First-principles data

| crystal | symmetry | theory | ΔE<sub>hull</sub> [meV per atom] | cohesive energy E<sub>c</sub> [eV per atom] | D<sub>calc</sub> [g/cm³] | ΔE<sub>f</sub> with SOC [eV per atom] |
|---|---|---|---|---|---|---|
| Rb3Bi2USe6 | C2/m | r2SCAN+rVV10 | 9 | 3.64 | 6.01 | -1.098 |